DFT results

formula; symmetry; system; functional; result
Au3GaSe4Zn; P2; -; r²SCAN+rVV10; "theoretical density 7.98 g/cm3; energy above the lowest-energy combination of other phases 159 meV per atom; cohesive energy of the solid 3.25 eV per atom"
Bi2ZnFeTe5; Cm; -; r²SCAN+rVV10; theoretical density 6.86 g/cm3
InO3Sb; C2/c; -; r²SCAN+rVV10; "theoretical density 6.61 g/cm3; energy above the lowest-energy combination of other phases 33 meV per atom; cohesive energy of the solid 4.45 eV per atom"
FeIr; Pm-3m; -; DFT (r2SCAN); "theoretical density 15.43 g/cm3; energy above the lowest-energy combination of other phases -58 meV per atom; cohesive energy of the solid 6.08 eV per atom; density of states at the Fermi energy 0.24 per eV per atom"
F6SbSc; P2_1; -; r²SCAN+rVV10; "theoretical density 3.92 g/cm3; energy above the lowest-energy combination of other phases 36 meV per atom; cohesive energy of the solid 4.90 eV per atom"
CrO5PV; C2/c; -; DFT (r2SCAN); "theoretical density 4.06 g/cm3; energy above the lowest-energy combination of other phases 12 meV per atom; cohesive energy of the solid 5.67 eV per atom"
CoBe2; P6/mmm; -; DFT (r2SCAN); "theoretical density 5.01 g/cm3; energy above the lowest-energy combination of other phases 22 meV per atom; cohesive energy of the solid 4.31 eV per atom; density of states at the Fermi energy 0.30 per eV per atom"
CoO6Rh3; Pc; -; r²SCAN+U; "theoretical density 7.67 g/cm3; energy above the lowest-energy combination of other phases 58 meV per atom; density of states at the Fermi energy 0.30 per eV per atom"
La3AgO5; P63/mcm; -; DFT (r2SCAN); "theoretical density 7.36 g/cm3; energy above the lowest-energy combination of other phases 279 meV per atom; cohesive energy of the solid 6.04 eV per atom"
CuLaSiTe4; Ama2; -; r²SCAN+rVV10; "theoretical density 5.88 g/cm3; energy above the lowest-energy combination of other phases 51 meV per atom; cohesive energy of the solid 4.03 eV per atom"
BiO5Ru2; P2_1; -; r²SCAN+rVV10; "theoretical density 8.22 g/cm3; energy above the lowest-energy combination of other phases 99 meV per atom; cohesive energy of the solid 4.91 eV per atom; density of states at the Fermi energy 0.18 per eV per atom"
CCrMoTa; P4/nmm; -; DFT (r2SCAN); "theoretical density 10.88 g/cm3; energy above the lowest-energy combination of other phases 47 meV per atom; cohesive energy of the solid 6.48 eV per atom; density of states at the Fermi energy 0.16 per eV per atom"
CdBe2O3; Pca21; -; DFT (r2SCAN); "theoretical density 5.50 g/cm3; energy above the lowest-energy combination of other phases 44 meV per atom; cohesive energy of the solid 5.23 eV per atom"
MgMnNiO4; Cmmm; -; r²SCAN+U; theoretical density 4.67 g/cm3
Bi2Si2Zn; P1; -; r²SCAN+rVV10; "theoretical density 7.12 g/cm3; energy above the lowest-energy combination of other phases 72 meV per atom; cohesive energy of the solid 3.21 eV per atom; density of states at the Fermi energy 0.16 per eV per atom"
Hf3GeC2; Cmcm; -; DFT (r2SCAN); "theoretical density 11.93 g/cm3; energy above the lowest-energy combination of other phases 145 meV per atom; cohesive energy of the solid 7.20 eV per atom; density of states at the Fermi energy 0.31 per eV per atom"
Ti2RuO6; P42/mnm; -; r²SCAN+U; "theoretical density 5.12 g/cm3; energy above the lowest-energy combination of other phases 54 meV per atom"
Bi3InTe6; P2_1/c; no spin; r²SCAN+rVV10; "theoretical density 7.04 g/cm3; cohesive energy of the solid 2.83 eV per atom"
Bi3Fe2O10Sb; Pnnm; -; r²SCAN+U+rVV10; theoretical density 8.01 g/cm3
GaMgN3Zn2; P6_3mc; -; DFT (r2SCAN); "theoretical density 5.40 g/cm3; energy above the lowest-energy combination of other phases 41 meV per atom; cohesive energy of the solid 3.52 eV per atom"
CoNSr; Cmcm; -; DFT (r2SCAN); "theoretical density 4.75 g/cm3; energy above the lowest-energy combination of other phases 34 meV per atom; cohesive energy of the solid 4.33 eV per atom"
O7TiW2; P2_1; -; r²SCAN+U+rVV10; "theoretical density 7.77 g/cm3; energy above the lowest-energy combination of other phases 25 meV per atom"
P4Sc2Sr3; Pnma; -; DFT (r2SCAN); "theoretical density 3.16 g/cm3; cohesive energy of the solid 4.37 eV per atom"
InSn2Te; P-3m1; -; DFT (r2SCAN); "theoretical density 5.42 g/cm3; energy above the lowest-energy combination of other phases 17 meV per atom; cohesive energy of the solid 3.02 eV per atom; density of states at the Fermi energy 0.00 per eV per atom"